First-principles data

At the SevenNet-0+D3(BJ) (machine-learned potential) level, YBi2Cu3O6 (No. 12) (remark: doubtful: the cell and its end members may not have kept one structure) shows an energy of mixing from YCuO2 and BiCuO2 in the R-3m structure of 1.369 meV/atom.